Simulation summary

mBEEF predicts that HfGe5N8 (space group F-43m) has a calculated electronic band gap of 2.11 eV.
HISS predicts that Y6Cu2AlIn3 (space group I4mm) has a calculated electronic band gap of 0.00 eV.
HSE06 gives Mg2SiO4 (dimagnesium silicate) (space group Cmc2_1) a calculated electronic band gap of 6.73 eV. As measured, Mg2SiO4 (forsterite, Pnma) has a band gap of 8.4 eV (single crystal).
PBEsol predicts that BaFe2C2 (space group I4/mmm) (+3% biaxial strain in the (001) plane, other dimensions held) has a calculated electronic band gap of 0.00 eV.
HSE06 gives MgCd2Se2Te (space group Cmc21) (on the lattice of MgZn2Se2Te) a calculated electronic band gap of 1.82 eV.
r2SCAN+rVV10 predicts that In4AlPAs4 (space group Imm2) (at 1.5 GPa) has a calculated electronic band gap of 0.82 eV.
HSE06 predicts that TiMo2TaSi4 (space group Pmm2) has a calculated electronic band gap of 0.00 eV.
PBEsol predicts that MgZnTe2 (space group I-42d) (-0.5% biaxial strain in the (110) plane) has a calculated electronic band gap of 1.78 eV.
r²SCAN gives In4N3As (space group Pmm2) a calculated electronic band gap of 0.00 eV.
vdW-DF-cx predicts that V2Rh3 (space group Immm) has a calculated electronic band gap of 0.00 eV.
HSE06 gives BaCaIn2AsP (space group C2/m) a calculated electronic band gap of 0.68 eV.
HSE06 gives FeRu3Ga12 (space group Amm2) a calculated electronic band gap of 0.78 eV.
HSE06 gives ZnSc2ZrN4 (space group I-4) a calculated electronic band gap of 3.75 eV.
HSE06 predicts that TaSiC2 (space group P6_3mc) has a calculated electronic band gap of 0.00 eV.
rMS-RPBEl predicts that Y2S (space group P6_3mc) (in the Sc2S lattice) has a calculated electronic band gap of 0.00 eV.
HSE06 predicts that zinc blende cadmium(II) selenide (space group F-43m) has a calculated electronic band gap of 1.49 eV. When it is measured, the band gap is 1.67 eV (zincblende).